Calculated properties

| Crystal | Space group | System | experiment | Theory | Remark | Result |
|---|---|---|---|---|---|---|
| tetragonal ZnCu2GeTe4 | #82 | S_Te, substitution level 1/16 | - | HSE12s | doubtful | theoretical largest E_g near the Fermi energy 0.653 eV |
| Ti2RhSi2 | P4/mbm | (100) surface, 12.2 Å film | - | vdW-DF3-opt1 | - | near-Fermi-level density of states (DOS, window half-width ≈ 0.2 eV) 0.599 states/eV per atom |
| tetragonal intermetallic YTi2Ru3 | #123 | (110) surface plane, slab thickness = 8.8 Å | - | DFT-PBEsol | doubtful | near-Fermi-level density of states (DOS, window half-width ≈ 0.2 eV) 0.907 states/eV per atom |
| BaAu4Bi | F-43m | Sr substituting for Ba, 25% Sr | - | MS1 | - | near-Fermi-level density of states (DOS, window half-width ≈ 0.4 eV) 0.331 states/eV per atom |
| Sr3Zn8Ga3 | P-1 | neutral Zn vacancy (9-fold site), 28-atom cell, from the pure elements | - | vdW-DF-cx | doubtful: it includes the strain energy of another functional's geometry | formation energy 0.81 eV |
| tetragonal intermetallic Ru2IrCuAl2 | #123 | In_Ru, substitution level 1/8 | - | DFT-r2SCAN | - | near-Fermi-level density of states (DOS, window half-width ≈ 0.4 eV) 0.743 states/eV per atom |
| trigonal Al3P2As | #156 | Al_P (q = 0) (site 1 of 2), 24-atom supercell, referenced to the pure elements | - | DFT-PBEsol | doubtful | formation energy 3.90 eV |
| LaAuAsH | P3m1 | (11-20) surface, 10.8 Å film | - | DFT-r2SCAN | doubtful: it includes the strain energy of another functional's geometry | surface energy per unit area 0.71 J/m² |
| hexagonal intermetallic Ti6CuAl | #187 | Ti_i (q = 0), 24-atom supercell, referenced to the pure elements | - | DFT-r2SCAN | - | formation energy 2.07 eV |
| orthorhombic SiAs2 | Pbam | Al substituting for Si (site 1 of 2), 1 in 16 | - | r2SCAN+D3(BJ) | - | lattice parameter a 9.968 angstrom; b-axis length 14.93 angstrom; lattice parameter c 3.673 angstrom; mean distance between the dopant and its 4 nearest neighbours 2.444 angstrom; ΔV/V (per-atom volumes) -1.193 % |
| cubic CuSbTe | #198 | Cl_Te, substitution level 1/8 | - | DFT-r2SCAN | - | near-Fermi-level density of states (DOS, window half-width ≈ 0.4 eV) 0.494 states/eV per atom |
| VMo | P4/nmm | (001) surface, 12.2 Å film | - | DFT-HSE06 | - | theoretical band gap 0.00 eV |
| Nb2WCN2 | P-6m2 | neutral C vacancy, 24-atom cell | - | PBEsol+DMFT | - | largest long-lived d-shell local moment in the paramagnetic state 0.061 μB; maximum equal-time d-shell moment 1.635 μB |
| PdGa4Al | I4/mcm | Ni substituting for Pd, 1 in 4 | - | r2SCAN+rVV10 | doubtful | near-Fermi-level density of states (DOS, window half-width ≈ 0.4 eV) 0.232 states/eV per atom |
| monoclinic bismuth indium telluride (BiIn3Te6) | #11 | 2D sheet, layer count 2 | - | HSE06+D3(BJ) | - | electron affinity χ 4.33 eV |
| triclinic intermetallic YMgZn11 | #1 | well-separated dopants | - | TM | - | near-Fermi-level density of states (DOS, window half-width ≈ 0.4 eV) 0.241 states/eV per atom |
| CuGa5O8 | F-43m | N substituting for O (next to 4 Ga), 1 in 16 | - | DFT-PBEsol | - | near-Fermi-level density of states (DOS, window half-width ≈ 0.4 eV) 0.305 states/eV per atom; spin polarization near E_F -53.56 %; total magnetic moment per cell 1 μB; maximum spin magnetic moment on a single atom 0.370 μB |
| intermetallic Fe4Ir | - | film, in (110) orientation,, ≈9-Å-thick layer, film plane {310} in the underlying cubic frame | - | PBEsol+DMFT | - | theoretical band gap 0.00 eV |
| CaOBr | - | sheet | - | DFT-r2SCAN | - | electron affinity χ 4.36 eV |
| TlNiGaF6 | P312 | (11-20) surface, 7.8 Å film | - | DFT-HSE06 | - | average nearest-neighbour interatomic distance 1.942 angstrom; film thickness measured between the outermost atomic centers 7.630 angstrom; closest atom–atom distance 1.774 angstrom |
| monoclinic Ge2SnF8 | #12 | S_F (site 3 of 3), substitution level 1/24 | - | optB86b-vdW | - | total magnetic moment per cell 1 μB; maximum spin magnetic moment on a single atom 0.292 μB |
| trigonal strontium nickel fluoride (SrNi2F6) | #162 | (11-20) surface plane, slab thickness = 5.2 Å | - | DFT-PBEsol | - | electron affinity χ 5.22 eV |
| Y4CoIrPd | P2/m | - | - | DFT-r2SCAN | - | enthalpy of formation -0.56 eV atom⁻¹ |
| rhombohedral indium gallium aluminum antimonide (InGaAl3Sb5) | #160 | (11-20) surface plane, slab thickness = 8.8 Å | - | DFT-PBEsol | - | theoretical band gap 0.65 eV |
| Cs2Pt2NiSe4 | Fmmm | (110) surface, 11.3 Å film | - | DFT-r2SCAN | - | average nearest-neighbour interatomic distance 2.640 angstrom; film thickness measured between the outermost atomic centers 9.425 angstrom; closest atom–atom distance 2.315 angstrom |
| tetragonal cesium uranium sulfide (Cs2US4) | #139 | Nb_U, substitution level 1/5 | - | DFT-PBEsol | - | lattice parameter a 5.107 angstrom; lattice parameter c 17.10 angstrom; mean distance between the dopant and its 6 nearest neighbours 2.444 angstrom; ΔV/V (per-atom volumes) -2.079 % |
| Cd2SnO4 | Pbam | Au substituting for Sn, 1 in 4 | - | SCAN+rVV10 | - | total magnetic moment per cell 0.939 μB; maximum spin magnetic moment on a single atom 0.369 μB |
| tetragonal titanium niobium germanide (TiNbGe) | #129 | Sc_Ti, substitution level 1/8 | - | DFT-PBEsol | - | substitutional energy 0.69 eV |
| cubic Mg2Ge | - | Se_Ge, substitution level 1/16 | undoped Mg2Ge (Fm-3m): band gap 0.57 eV (0 K, indirect) | DFT-HSE06 | - | theoretical largest E_g near the Fermi energy 0.263 eV |
| trigonal Sn2Zr2S3Se5 | #156 | As_Se (site 2 of 5), substitution level 1/20 | - | PET-OMat-S (machine-learned potential) | doubtful: it includes the strain energy of another functional's geometry | substitutional energy 2.04 eV |
| monoclinic intermetallic Ra2ZnBi2 | #15 | Va_Ra (q = 0), 30-atom supercell, referenced to the pure elements | - | vdW-DF2 | doubtful: it includes the strain energy of another functional's geometry | formation energy 2.48 eV |
| monoclinic intermetallic Ta5Mo | #12 | (100) surface plane, slab thickness = 19.6 Å | - | DFT-PBEsol | - | surface energy per unit area 2.86 J/m² |